Computed values

crystal  space group  case  method  surface energy [J/m^2]
InGa2As3  Imm2  (100) surface, 10.2 Å film  PET-MAD-S 1.6 (machine-learned potential)  0.61